{"formula": "SnIrCoMg", "sg": "No. 216", "case": "ε_biax = -3% in the (110) plane", "xc": "revTPSS", "density of states N(E) averaged over approximately EF ± 0.2 eV [states/eV per atom]": 0.374, "average Fermi velocity [10⁵ m/s]": 5.125, "spin polarisation near the Fermi level [%]": 45.55, "largest atomic spin magnetic moment [Bohr magnetons]": 0.522}
{"formula": "AlGa2As2P", "sg": "No. 156", "xc": "M06-SX", "calculated Eg^dir [eV]": 1.796}